DFT results

[HSE06 hybrid DFT] Mn2Hg5 (P4/mbm), (100) surface, 4.9 Å film: density of states within about 0.2 eV of the Fermi level = 0.394 states/eV per atom, largest spin moment on one atom = 4.483 μB
[DFT (PBEsol)] Cd2SeTe (Cm): lattice constant a = 7.701 Å, lattice constant b = 4.458 Å, lattice constant c = 14.74 Å, density = 5.750 g/cm³, mean distance to the nearest neighbour = 2.695 Å, mean distance from Se to its 4 nearest neighbours = 2.673 Å